First-principles data

amorphous form of InGaZnO4, In atom (bonded to 6 O; 3.02 Å from the defect) at interstitial H (charge -1; as a hydroxyl; nearest metals In at 2.4 Å, Zn at 2.5 Å, Ga at 2.6 Å, Zn at 2.9 Å and In at 3.0 Å) / HSE06 on r2SCAN geometries (remark: such values missed their lab check, which had only other elements; a learned potential made the glass; the structure isn't a minimum in HSE06; it may ionize in a larger cell; metals trap two of the electrons, and in HSE06 such forms are almost never as stable as charge +1) / ¹¹⁵In quadrupolar coupling constant C_Q: -283 MHz
sapphire (Al2O3), O_i-O_i complex, charge 0, atom: Al with 6 O at 1.80 to 2.10 Å, 1.8 Å from the defect / HSE06 ΔSCF on r2SCAN geometries (remark: such values missed their lab check, which had only other elements) / Al 2p XPS chemical shift relative to the defect-free host: -0.40 eV
amorphous form of In2O3, O atom (neighbours In at 2.13 Å (which has 6 O), In at 2.15 Å (5 O), In at 2.18 Å (6 O), In at 2.43 Å (5 O); 3.04 Å from the defect) at an O vacancy (charge +2; the missing O was bonded to 3 In; nearest metals In at 2.1 Å, In at 2.5 Å, In at 3.3 Å, In at 3.4 Å and In at 3.5 Å), broadening width 1 eV, energies corrected to reproduce the experimental peak in ZnO / r2SCAN with half a core hole (remark: not checked against measurements; a learned potential made the glass; includes a lasting rearrangement of the glass) / O K-edge absorption cross section at the 1st of 3 peaks: 1.10 Mb / absolute height of the 2nd of 3 peaks in the oxygen K-edge absorption spectrum: 1.02 Mb / oxygen K-edge X-ray absorption cross section at peak 3 of 3: 0.39 Mb
Hf(GeH3)Cl2⁻ formation by gas-phase elimination of atomic Cl from Hf(GeH3)Cl3⁻ / ωB97M-V//ωB97X-D3(BJ) (remark: not checked against measurements; a ground state's spin is unsure; spin-contaminated) / dissociation energy (T = 0 K): 5.42 eV
bare tungsten(110), reaction Hf(NMe2)4 → C8H23HfN4* + H* (by C-H scission; Hf(NMe2)4 = tetrakis(dimethylamido)hafnium) at a full inhibitor layer of hexamethyldisilazane (bound by SiMe3(NHSiMe3) → Si2C6H18N* + ½ H2; 2.0 per nm²), 1.48 nm² periodic slab, gas held at 10 Pa / transition-state theory on optB88-vdW//r2SCAN+rVV10 (remark: not checked against measurements; a product has no bond to the surface, and might desorb; an unconfirmed saddle; assumes that the H is carried off; the inhibitors move aside, over an unknown barrier; with estimated vibrations) / log10 of the net rate per site in s⁻¹ at 150 °C, for this reaction in the absence of competing ones: -10.6 / log10 of the net rate per site in s⁻¹ at 250 °C, for this reaction in the absence of competing ones: -9.9 / log10 of the net rate per site in s⁻¹ at 350 °C, for this reaction in the absence of competing ones: -9.4
(0001) face of β-Si3N4 with 6.0 × 10¹⁴ OH/cm² and 6.0 × 10¹⁴ NH/cm², recoil ejection of OH from the surface, kick along the outward normal to the group OH as a whole, which has 1 O-Si bond to the surface and whose O is outermost, 1.50 nm² cell at 0 K, one trajectory after a recoil of 7.048 eV / r2SCAN molecular dynamics / largest force drawing OH back toward the surface: 4.15 eV/Å / height gain of the OH at peak restoring force: 0.61 Å / ejection angle from the surface normal as the OH clears the surface: 33 degrees / E_trans,∥(OH) on clearing the surface: 0.21 eV / rovibrational kinetic energy of OH as it clears the surface: 0.00 eV / instantaneous kinetic energy of the substrate atoms as the OH breaks clear: 0.36 eV
(2×1) Ge(100) with one bromine atom chemisorbed on each atom of the surface dimers, etch step (*Ge)2(*GeBr)GeBr + HBr(g) → (*Ge)2GeBr2 + *GeHBr (HBr breaking the Ge-Ge dimer bond), A_cell = 1.28 nm² / RPBE//r2SCAN+rVV10 (remark: not checked against measurements) / initial-state adsorption energy Ead (negative for binding): 0.05 eV / reaction energy from separated reactants to product: 1.40 eV
β-Ga2O3 (C2/m), Ti migration by the interstitial mechanism, path: the lowest for long-range travel along one line, charge +4 / HSE06 (remark: a rival form or path lies close; not checked against measurements) / ΔP_min, lowest principal value of the transition-state elastic dipole tensor less the orientational average of the ground-state one (P > 0 for expansion): -9.9 eV / intermediate principal component of the activation elastic dipole, saddle point minus orientation-averaged ground state (positive if it expands the crystal): 0.1 eV / highest principal value of the activation elastic dipole tensor (saddle point minus orientation-averaged ground state, positive for expansion): 21.2 eV
Ti2N (P4_2/mnm, tetragonal) / r²SCAN / bulk elastic modulus: 217 GPa
the gas-phase dissociative ionization e⁻ + HfCl(OH) → Hf(OH)⁺ + Cl + 2 e⁻ / CCSD(T)//ωB97X-D3(BJ) (remark: not checked against measurements; the spin-orbit correction may lower a closed shell slightly too much) / thermodynamic threshold energy at 0 K: 11.69 eV
clean (0001) surface of cobalt, Mo atom (bonded to 6 F) of intact adsorbed MoF6, coverage = 1.19/nm2 / r2SCAN+rVV10 (remark: at best metastable, as a reacted form is lower) / distance from Mo to its nearest bonded F neighbour: 1.83 Å / longest Mo–F bond length: 1.99 Å / height h above the top non-H atom of the adsorbate-free slab: 3.4 Å
TiAlN2 (I4_1/amd, tetragonal), vacancy-mediated migration of copper, alloy with ordered site occupancy, diffusing atom at a N lattice site, forming a pair with a missing N atom / RPBE on r2SCAN geometries (remark: not checked against measurements) / vacancy–solute binding energy, positive for attraction: 0.82 eV
dissociative electron attachment to gas-phase (CF3)2CHOH yielding rearranged CF3CHOH⁻ and CF3, parent molecule: hexafluoroisopropanol / r2SCAN-D4//ωB97X-D3(BJ) (remark: not checked against measurements) / thermodynamic threshold energy at 0 K: 1.19 eV
gaseous PtOCl⁻, triplet, anion of: chlorooxoplatinum / B2GP-PLYP-D3(BJ)//ωB97X-D3(BJ) (remark: the singlet is spin-contaminated, so the true gap is probably about twice this) / relative electronic energy of the singlet (triplet = 0): 0.29 eV
monoclinic HfO2, La_Hf-H_i complex, spin magnetic moments of 2 and 1 μB in charge states +2 and +1, respectively / HSE06 (remark: the same atoms are lower as another defect; such values missed their lab check) / ħω_eff, charge state q = +2, along the +2/+1 configuration coordinate: 25 meV / E(q = +1, Req of q = +2) − E(q = +1, Req of q = +1): 1.28 eV / HR factor, q = +1, starting at the q = +2 geometry: 39 / ħω_eff, charge state q = +1, along the +2/+1 configuration coordinate: 28 meV / free-to-bound emission linewidth at 0 K (electron capture in charge state +2): 0.54 eV
m-ZrO2, F_O defect, charge 0, spin 1/2, on the O site with 3 Zr at a mean 2.09 Å, about C1 symmetry, nucleus: Zr with 7 O at 2.06 to 2.25 Å, 3.41 Å from the atom with the most spin / HSE06 (remark: hardly checked against measurements for such a metal; much of the isotropic part may be the PAW potential's error; the isotropic part is numerically unsure by about 3 MHz; the orbital term is left out, and may be large; the isotropic part lacks core polarization) / a_iso(⁹¹Zr): -5.92 MHz
one Ga atom on free-standing monolayer 1T-PtS2 with two S vacancies, one in each face and as close as they can be, where it lands, in a periodic sheet of 46 atoms / HSE06+rVV10 on r2SCAN+rVV10 geometries / HOMO energy relative to the vacuum level on the atom's side: -6.09 eV / E_LUMO − E_vac (atom side): -4.96 eV
decomposition of surface-bound CFO to surface-bound CO and fluorine adatom on Ir(111) / r2SCAN+rVV10//rev-vdW-DF2 (remark: the same calculation in rev-vdW-DF2 missed its lab check) / forward barrier Ea,fwd, referenced to the adsorbed reactant: 0.36 eV
NH3 on bare wurtzite-structured ZnO(10-10), intact molecule, surface coverage 0.75 nm^-2 / RPA+rSE@PBEsol//r2SCAN+rVV10 / E_slab+ads − E_slab − E_ads,free: -1.37 eV
an isolated pair of neutral Mg and Ir atoms, lowest electronic state found, the interaction energy over the bare nuclei's repulsion / scalar-relativistic r2SCAN (remark: not checked against measurements) / screening function φ(0.25 Å): 0.164 / screening function φ(0.3 Å): 0.126 / screening function φ(0.35 Å): 0.0983 / screening function φ(0.4 Å): 0.0784 / screening function φ(0.45 Å): 0.0630 / screening function φ(0.5 Å): 0.0507
gaseous Zn(OEt), name: ethoxozinc / ωB97X-D3(BJ) / Hirshfeld partial charge on zinc: 0.35 e / stockholder (Hirshfeld) charge on the EtO ligand: -0.35 e / Hirshfeld spin on Zn: 0.85 / Hirshfeld spin population of the ethoxide ligand: 0.15
clean (0001) surface of ruthenium, C atom (bonded to H, 2 C and Ru; one of 4 alike) of intact adsorbed tricarbonyl(1,3-cyclohexadiene)ruthenium, coverage = 0.99/nm2 / r2SCAN ΔSCF on r2SCAN+rVV10 geometries (remark: its lab check passed, but had no case like this; at best metastable, as a reacted form is lower; a charge-transfer final state, so the main line may lie higher) / C 1s core-level binding energy (CLBE, Fermi-level reference, aligned to one measured peak): 283.92 eV
RuAl(110) (clean surface), C atom (bonded to H, C and S, and to Ru of the surface; one of 2 alike) of intact adsorbed thiophene, coverage = 1.00/nm2 / r2SCAN+rVV10 (remark: at best metastable, as a reacted form is lower) / C-H bond distance: 1.10 Å / C-C bond distance: 1.52 Å / C-S bond distance: 1.87 Å / adsorbate–surface C–Ru bond length: 2.15 Å / height h above the top non-H atom of the adsorbate-free slab: 1.8 Å
O-site N in amorphous In-Ga mixed oxide ([In]:[Ga] = 1:1), at an O site originally bonded to Ga at 1.82 Å, In at 2.03 Å, Ga at 2.11 Å, Fermi level at the conduction band minimum, against ½N2 and ½O2 / HSE06 (relaxed in HSE06) (remark: a learned potential made the glass; not checked against measurements, and a related check on crystals missed; one site in one model) / defect formation energy E^f[X^q] for q = +1: 5.12 eV